DFT results

monoclinic Rb2Cd2SSe2 (C2/m) was studied in PBEsol, where its bulk elastic modulus equals 23 GPa.